Within HSE, H-decorated O vacancy near the interface of amorphous Al2O3 on amorphous InGaZnO4 (5.1 Å deep in a-Al2O3, measured from interface 2) (remark: one site in one model; includes a wider rearrangement of the stack; a lower structure may be missing; the passivant doesn't stay bonded at the defect; its depth differs with its charge; not checked against measurements) is found to have an E_bind of H (isolated-atom reference, positive = stable against loss of the atom), EF at the amorphous InGaZnO4 VBM of 5.20 eV, a dissociation energy for release of a free H atom, EF at midgap of a-InGaZnO4 of 3.89 eV and a detachment energy of hydrogen as a free atom when the Fermi level lies at the conduction band edge of amorphous InGaZnO4 of 2.58 eV. Within rev-vdW-DF2, the reaction N2H4* → 2 NH2* on Ru(0001) precovered with 2.5 acac per nm² (1.59 nm² cell, acac: acetylacetonate) is found to have a breaking N–N bond length in the transition state of 2.04 angstrom, a modulus of the imaginary harmonic frequency of the transition structure on a rigid slab of 299 1/cm, a transition-state net Bader charge of the adsorbate of -0.03 e and a ZPE difference between transition state and initial state of -0.13 eV. The band of the rock of CH3 bonded to Ge (2 modes per cell) at the reacting site after the step SiH3CH3(g) → SiH3* + CH3* (at the two atoms of one dimer (bare Ge and bare Ge)) on Si(001)-2×1 with adsorbed H on all spectator sites (supercell cross-section 2.4 nm²) was studied in r2SCAN+rVV10 (remark: the product may have lower forms), where its mean harmonic wavenumber weighted by IR intensity equals 792 1/cm and its harmonic wavenumber ν̃ of the deuterated analogue (D instead of H) equals 602 1/cm. Within HSE06 (partly with r2SCAN force constants) + T-matrix and Boltzmann transport, titanium on the silicon site (Ti_Si) in beta-trisilicon tetranitride (neutral defects, 1 × 10²⁰ cm⁻³, directionally averaged) (remark: the same calculation in r2SCAN missed its lab check; this method makes the pure crystal's conductivity far too high) is found to have a κ_lat at 300 K with boundary scattering (L = 20 nm) of 19.2 W/(m·K), a κ_lat at 300 K with boundary scattering (L = 100 nm) of 38.6 W/(m·K) and a κ_lat at 300 K with boundary scattering (L = 1000 nm) of 69.8 W/(m·K). SiH3(NMe2) adsorbed on Si0.5Ge0.5(100)-(2×1), with one Cl on each dimer atom (molecular adsorption, coverage 0.82 nm⁻²) was studied in RPBE-D3//r2SCAN+rVV10 (remark: not checked against measurements; one random arrangement of the alloy), where its electronic adsorption energy ΔE_ads, exothermic negative equals -0.31 eV. Within ωB97M-V/SMD//B3LYP-D4, the aqueous cleavage of the Si-O bond of Si(CH=CH2)(OH)2-OSiH3 (a cluster model of a low-k film or a silane's monolayer) by acid hydrolysis with H3O⁺ (3 extra explicit H2O, [etchant] = 1 M, associative pathway) (remark: this method missed its lab check; probably too high, as the hydronium must stay beside the bond) is found to have a ΔE_elec of the reactant complex vs. separated reactants of -37.6 kJ/mol, an Eel(TS1) − Eel(separated reactants) for Si–O bond formation with 2 H transfers of 19.2 kJ/mol, an electronic energy ΔE of the addition intermediate referenced to the free reactants of 13.3 kJ/mol and an electronic energy of the post-reactive complex measured from the reactants at infinite separation of -19.8 kJ/mol. Within ωB97M-V//ωB97X-D3(BJ), the gas-phase dissociation toluene⁺ → C7H7 (SMILES Cc1[c]cccc1) + H⁺ (remark: not checked against measurements) is found to have a dissociation energy D_0 of 9.64 eV. Within scalar-relativistic r2SCAN, the molybdenum–xenon neutral-atom pair in isolation (lowest electronic state found, relative to the separated-atom limit) (remark: not checked against measurements) is found to have an interatomic potential energy U(r) at r = 0.8 Å of 650.4 eV, an interatomic potential energy U(r) at r = 0.9 Å of 417.7 eV, an interatomic potential energy U(r) at r = 1 Å of 277.3 eV, an interatomic potential energy U(r) at r = 1.1 Å of 187.0 eV, an interatomic potential energy U(r) at r = 1.2 Å of 126.9 eV and an interatomic potential energy U(r) at r = 1.3 Å of 87.61 eV.